With DFT-HSE06, we obtain for triclinic NbOTe₄Cl₄ in P1̄ a calculated electronic band gap of 1.20 eV.

Calculations on monoclinic Zn₃AsICl₂ in Pm with DFT-HSE06 yield a calculated electronic band gap of 2.28 eV.

Calculations on triclinic C₁₅H₁₅NO₆S in P1̄ with r2SCAN+rVV10 yield a calculated electronic band gap of 2.65 eV.

Calculations on V12GaSi3 in Pmmm with DFT-r2SCAN yield a calculated electronic band gap of 0.00 eV.